DFT (r2SCAN) predicts that a ruthenium-for-zirconium substitution in Pb<sub>2</sub>ZrTiO<sub>6</sub> (lead zirconate titanate 50/50) (space group R3m, rhombohedral) has a distance from the Ru atom to its nearest neighbour, O (charge +4) of 1.82 Å, a displacement of the Ru atom from the lattice site (charge +4) of 0.20 Å, a distance from the Ru atom to its nearest neighbour, O (charge +3) of 1.82 Å, a displacement of the Ru atom from the lattice site (charge +3) of 0.17 Å, a distance from the Ru atom to its nearest neighbour, O (charge +2) of 1.84 Å and a displacement of the Ru atom from the lattice site (charge +2) of 0.15 Å.